Calculations on the etch step (*Si)2SiF2 + HCl(g) → (*Si)SiClF2 + *SiH (HCl breaking the Si-Si back bond; once the site has reacted with 1 HF) on Si(111) with one H on each top Si atom (surface unit cell of 1.15 nm²) with ωB97M-V//r²SCAN+rVV10 (remark: not checked against measurements) yield an adsorption energy E$_{ads}$ prior to reaction, with negative values for exothermic adsorption of -0.20 eV and a reaction energy with the separated reactants as the zero of energy of -0.80 eV.